formula & space group & case & theory & remark & net spin moment [μ_B/atom] \\
\hline
GdAsO$_4$ & I4$_1$/a & keeping the GdTaO$_4$ lattice & r²SCAN & - & 1.17 \\
Co$_2$AgCu & P4mm & - & r²SCAN & - & 0.91 \\
RuMnPt$_3$Ni & P4mm & at p = 2 GPa & MGGAC & doubtful & 0.74 \\
VPd$_6$Au$_2$ & C2/m & under +3% shear between [001] and [010] & r²SCAN & - & 0.21 \\
VPd$_7$Ge$_2$ & I4/mmm & - & MS-B86bl & - & 0.15 \\
Sr$_3$Fe$_2$PbO$_9$ & P$\bar{3}$m1 & - & PBEsol & - & 0.44 \\
TiFe4In & F-43m & - & PBEsol & doubtful & 0.99 \\
NaBaVF$_6$ & P312 & +1% biaxial (0001) strain at constant perpendicular cell length & HSE06 & - & 0.22 \\
SrFeCr$_2$O$_8$ & P$\bar{3}$m1 & +2% uniaxial strain parallel to [11$\bar{2}$0] & PBEsol & - & 0.33 \\
Ni5S & P-1 & on the lattice of Pd5S & optB86b-vdW & doubtful: the cells may differ in a second way, such as a distortion that only some of them made, so their differences needn't come from the stated change & 0.19 \\
MgMn$_2$SeTe$_2$ & Immm & - & HSEsol & not the ground state & 1.67 \\
Ba$_2$IrScO$_6$ & P4/mmm & ordered P4/mmm structure with 67% unlike-atom pairs & TM & doubtful: the run may have ended in a false, metastable or unconverged electronic or spin state & 0.00 \\
MnFe$_5$CoNi & Immm & - & r²SCAN & - & 2.38 \\
WVSSe$_2$Te & P3m1 & - & rev-vdW-DF2 & - & 0.13 \\
Co4N & Pm-3m & - & LDA & - & 1.21 \\
MnMo$_7$ & P4/mmm & ε$_{biax}$ = +1.6% in the (100) plane & r²SCAN & - & 0.27 \\
Fe$_2$Rh$_8$Zn$_2$SnPb$_3$ & I4/mmm & uniaxial ε_[001] = +1.6%, ε$_⊥$ = 0 & HSE12s & doubtful: the run may have ended in a false, metastable or unconverged electronic or spin state & 0.56 \\
ZnMnGe & P4/nmm & - & LDA & not the ground state & 0.57 \\
CoPt$_4$Ni$_3$ & I4/mmm & at p = 1.5 GPa & optPBE-vdW & - & 0.66 \\
CrSi & Pm-3m & - & LDA & - & 0.29 \\
HfTa$_2$VO$_8$ & C222 & - & LDA & - & 0.22 \\
MnFe5Ga4 & P4/mmm & +3.38% shear strain between [100] and [001] & PBEsol & - & 0.44 \\
Fe$_4$PdPtB$_4$ & P4/m & FM ordering & HISS & - & 1.16 \\
MnSnGe & I4mm & - & rSCAN & - & 1.02 \\